DFT results

SnSeTe (space group C2/m) / DFT-PBEsol / average of the 6 shortest interatomic distances from the Sn site: 2.893 Å